Calculated properties

Ba1 In1 Pt4 (F-43m) / DFT-r2SCAN (remark: doubtful) / density of states within about 0.4 eV of the Fermi energy 0.333 states/eV per atom
Ni3In (P63/mmc), V substituting for In, 25% V / DFT-PBEsol (remark: doubtful: the average over energy may be far from the value at the Fermi level itself, and can even change the other way) / density of states within about 0.4 eV of the Fermi energy 1.082 states/eV per atom